rev-vdW-DF2 gives Ir(acac)(CO)2 adsorbed on Ir(111) precovered with 2.5 acac per nm² (1.61 nm² cell, acac: acetylacetonate) a shortest bond from adsorbate Ir to surface Ir of 2.61 Å, a smallest bond length between C of the adsorbate and Ir of the surface of 1.92 Å, a maximum C-C bond length within the adsorbate of 1.51 Å, a d_Ir–O of the adsorbed species of 2.07 Å, a longest C–O bond in the adsorbed species of 1.29 Å and a longest Ir–C bond in the adsorbed species of 2.05 Å.